Simulation summary

## transition state of the gas-phase abstraction Ru(C6H6)(chd) + Br → Ru(cyclo[CH2CHCHCHCHCH])(C6H6) + HBr, doublet path; chd: 1,3-cyclohexadiene
ωB97X-D3(BJ) results
C-H distance (breaking bond): 1.52 Å
Mayer bond order for the C-H bond being cleaved: 0.34
length of the developing bromine–hydrogen bond: 1.59 Å
MBO of the forming Br–H bond: 0.65

## polar orthorhombic (Pca21) HfO2 with La on 6.25% of the cation sites and compensating vacancies on 1.56% of the O sites, clamped to the polar phase's (001) plane at -1% biaxial strain, in its own lowest orientation, one quasi-random Hf30La2O63 cell
HSE06 on r2SCAN+rVV10 geometries results
remark: not checked against measurements
energy of the highest filled state with respect to the polar Pca2_1 film's, with the anions as the alignment reference: 0.00 eV
CBM relative to the polar Pca21 film's CBM, anion-aligned: 0.00 eV

## one NO molecule on free-standing graphene with a six-atom hole (one ring) whose 6 rim atoms are replaced by O, in its physisorption well on the way out
HSE06-D3(BJ) on r2SCAN+rVV10 geometries results
total magnetic moment μ_tot (spin contribution): 1 μ_B

## CdTe:Li (F-43m, N_Li = 9.0×10²⁰ cm⁻³, 6.25% of Cd sites), periodic dopant array, charge state q = 0, cell fixed to the undoped r2SCAN+rVV10 lattice, no SOC
HSE06 on r2SCAN geometries results
remark: this method missed its lab check
calculated change in E_g on adding as many holes to the undoped host in jellium: 0.003 eV
increase in the optical gap ΔE_g,opt (undoped host, equal hole density in jellium): 0.398 eV
m*_opt (undoped host + jellium, same hole concentration): 0.616 mₑ
unscreened plasma energy of the undoped host at the same hole concentration with a jellium background: 1.42 eV

## 3R-MoS2 (R3m), interstitial B
DD-RSH-CAM results
remark: a lower state may be missing; a charge may not be stable; this method missed its lab check
lowest stable charge state: -2 e

## α-Al2O3 (R-3c), O self-interstitial complexed with a Hf dopant on an Al site, charge -1, C1 symmetry, local vibrational mode: the 2nd highest of 3, mostly of atoms other than the defect's O
RPBE at r2SCAN's lattice results
remark: its lab check passed, but had no case like this
harmonic frequency calculated in the 80-atom host supercell with one k-point: 940 cm⁻¹

## Si0.5Ge0.5(100) surface with OH bound to the Si atom and H to the Ge atom of each dimer, on alternating sides of the row, C atom (in CO; bonded to O, and to Si and Ge of the surface) of reacted CO (inserted into a surface Ge-Si bond), surface concentration Γ = 0.82 nm⁻²
r2SCAN on r2SCAN+rVV10 geometries results
remark: one random arrangement of the alloy; other products may be lower
Bader atomic charge q(C) in the electronic ground state: 0.11 e

## aminated monoclinic HfO2(001) with 3.8 bridging NH2 and 3.8 bridging OH per nm², band of the Hf-N stretch of NH bonded to three Hf (mixed with the bend of NH bonded to three Hf; the higher in wavenumber of 2 such; one mode per cell) at the reacting site after the step N-H* + HfCl4 → N-HfCl3* + HCl, supercell cross-section 1.1 nm²
rev-vdW-DF2 results
remark: the product may have lower forms
d_avg of the bonds involved in the stretching mode: 2.081 Å

## surface reaction Si3H8* + F* ⟶ SiH3SiH2SiH2* + HF* over Si-terminated TaSi2(10-12) with 15.7 nm⁻² of preadsorbed F, cell cross-section 1.53 nm^2
r2SCAN+rVV10//rev-vdW-DF2 results
remark: the same calculation in rev-vdW-DF2 missed its lab check on clean surfaces' barriers; the surface itself rearranges; the layer rearranges into a lower form than its reference; an adsorbed state may be short-lived; it may split as it lands; the layer rearranges into a higher form than its reference, and a lower one may exist; the layer has a lower arrangement that the search missed; the barrier may be far too high, as the path may not begin at the reactant's lowest pose; the search may have missed a lower arrangement of the layer; may include a further rebuilding of the surface
E_TS − E_IS, with the reactants adsorbed separately as the initial state: 3.74 eV

## amorphous In-Ga-Zn-O (In:Ga:Zn = 2:3:1), Ga atom (bonded to 6 O; to 5 O without the defect; 2.54 Å from the defect) at interstitial H (charge +1; as a hydroxyl; nearest metals Ga at 2.5 Å, Zn at 2.6 Å, Zn at 2.8 Å, In at 2.9 Å and In at 2.9 Å)
r²SCAN results
remark: such values missed their lab check; a learned potential made the glass
NQCC C_Q for Ga-71: -23.3 MHz
η (EFG): 0.65

## α-cristobalite SiO2(101) with 4.9 single silanols per nm², band of the O-H stretch of OH bonded to Si (one mode per cell) at the reacting site before the step O-SiMe3* + Al2Me6 → O-Al2Me5* + SiMe4 (earlier: SiMe3(NMe2) binds at O-H and loses NMe2 as HNMe2), 1.6 nm² cell
PBEsol results
d_avg of the bonds involved in the stretching mode: 0.978 Å

## excess oxygen atom in a-Ni55W45, in one cell, at the highest saddle of the easiest endless path, with nearby atoms Ni 1.85, W 2.01, W 2.10, W 2.25 Å away
r²SCAN results
remark: a learned potential made the glass
AIM charge of O: -1.21 e
approximate partial atomic volume of oxygen: 6.9 Å3
maximum host-atom displacement (W atom): 0.50 Å

## amorphous In-Ga-Zn-O (In:Ga:Zn = 1:2:1), O atom (bonded to 1 In and 2 Ga at 1.85 to 2.16 Å), quenched sample no. 7, free of defects
r²SCAN results
remark: such values missed their lab check; a learned potential made the glass
¹⁷O C_Q: 5.75 MHz
η (EFG): 0.38

## MoO2(acac)2* to MoO(acac)2* + O* conversion on the (110) surface of molybdenum precovered with 14.3 zinc atoms per nm², 1.75 nm² cell, acac: acetylacetonate
harmonic transition-state theory on r2SCAN+rVV10//rev-vdW-DF2 results
remark: the same calculation in rev-vdW-DF2 missed its lab check on clean surfaces' barriers; may be too fast, as any rise to the separated fragments isn't counted
log10 k_f(200 °C) in s⁻¹: -2.1
log10 k_f(300 °C) in s⁻¹: 0.4
log10 k_f(400 °C) in s⁻¹: 2.2
base-10 logarithm of the reactive sticking coefficient at 300 °C: 0.0

## a-Al2O3 on a-InGaZnO4, Al atom (bonded to 5 O at 1.72 to 1.95 Å; 2.5 Å from the defect's centre; 3.3 Å into the amorphous Al2O3 from the interface) at an O vacancy with added S (charge +4; 5.3 Å into the amorphous Al2O3 from the interface) in a stack
PBEsol ΔSCF on HSE06 geometries results
remark: atoms' shifts narrowly missed their lab check; one small model of the interface; includes a wider rearrangement of the stack; atoms move off their sites; the frozen core made Al's shifts 12% off in test molecules
Al 2p chemical shift from the average binding energy in the bulk-like region of the amorphous Al2O3 in the absence of the defect: 1.95 eV
initial-state Al 2p CLS vs. the mean line of the defect-free a-Al2O3 interior: 2.00 eV
core-hole relaxation contribution to the Al 2p chemical shift vs. the defect-free a-Al2O3 interior average: -0.05 eV

## amorphous oxide of In and Zn in the atomic ratio 2:1, O atom (bonded to 2 In and 2 Zn; 3.08 Å from the defect) at an O vacancy holding two H (charge 0; as two H on metals; the missing O was bonded to 1 In and 2 Zn; nearest metals Zn at 2.0 Å, In at 2.1 Å, Zn at 2.3 Å, In at 3.4 Å and In at 3.4 Å)
r²SCAN results
remark: not checked against measurements; a learned potential made the glass; with the core hole its sign may differ
initial-state O 1s binding energy relative to the average for oxygen in the defect-free film: -0.24 eV
O 1s binding energy shift in the initial-state approximation, relative to the same atom without the defect: -0.01 eV